DFT results

We ran DFT-r2SCAN on Zn6SiGe2O12 (P1) and found that its average distance from Ge to its 4 nearest neighbors is 1.753 Å.
When Nb5W4(100) surface (#139) (slab thickness = 9.7 Å) is calculated with vdW-DF3-opt1, the vacuum work function is 4.24 eV.
When WTiO4 (P21) is calculated with PBE0, the calculated max. energy gap near E_F is 2.694 eV.
When Ga(Si) in O4SiTi (#216) (substituted fraction x = 1/4) is calculated with WC (remark: doubtful: it includes the strain energy of another functional's geometry), the ΔE_sub is 5.83 eV.
We ran r2SCAN+SOC on BiLa3NP(010) surface (#11) (slab thickness = 8.6 Å) (remark: doubtful: it includes the strain energy of another functional's geometry) and found that its surface energy γ is 0.93 J/m2.
When HgSb2(110) surface (#141) (slab thickness = 8.2 Å) is calculated with r2SCAN+SOC (remark: doubtful: it includes the strain energy of another functional's geometry), the surface energy γ is 0.00 J/m2.
We ran DFT-HSE06 on Ga substituting for Cd (site 2 of 2) in MgCd2Te3 (Cc) (1 in 12) (remark: doubtful) and found that its ΔE_sub is 1.40 eV.
When NiPd2Sc3(10-10) surface (#164) (slab thickness = 11.8 Å) is calculated with DFT-PBEsol, the surface energy γ is 1.54 J/m2.
We ran SevenNet-l3i5 (machine-learned potential) on a neutral Ga-on-Al antisite in Hf2Ga2Al (Fdd2) (30-atom cell, from the pure elements) and found that its E_f is 0.06 eV.
We ran MACE-MPA-0 (machine-learned potential) on the (110) surface of Ca3Mg4La (P4/mmm) (13.8 Å film) and found that its surface energy γ is 0.56 J/m2.
We ran DFT-r2SCAN on IrTa4 (#87) and found that its average volume per atom is 17.2 Å³/atom.
We ran r2SCAN+SOC on Co4GeTa7 (#8) (middle dopant–dopant configuration) and found that its pair binding energy (negative = bound) is -0.266 eV.
We ran mBEEF on neutral Y(i) in In6LaY2 (#191) (calculated in a cell of 27 atoms) and found that its mean density of states in a window of roughly ±0.4 eV centred on E_F is 0.518 states/eV per atom.
When MgO6TaV (#8) is calculated with DFT-r2SCAN, the ρ is 5.571 g/cc, the mean nearest-neighbour (NN) spacing is 1.816 Å, the cell length a is 9.527 Å, the unit cell dimension b is 3.640 Å, the cell length c is 6.657 Å and the β angle of the conventional unit cell is 114.6 deg.
When AuSiY(10-10) surface (#189) (slab thickness = 6.0 Å) is calculated with HSE12 (remark: doubtful: it includes the strain energy of another functional's geometry), the surface energy γ is 1.68 J/m2.
When a two-dimensional (2D) nanosheet of Se6TiZr2 (#162) (number of layers: 1) is calculated with HSE06+D3, the EA is 5.09 eV.